Calculated properties

CoAu<sub>2</sub>AgIn in P3m1, substitutional Al impurity at the Co site (Al<sub>Co</sub>), 1 out of 6 | GGA-PBEsol | mean density of states in a window of roughly ±0.4 eV centred on E<sub>F</sub>: 0.732 states/eV per atom | spin polarization near E<sub>F</sub>: -48.74 % | maximum local spin moment: 1.332 Bohr magnetons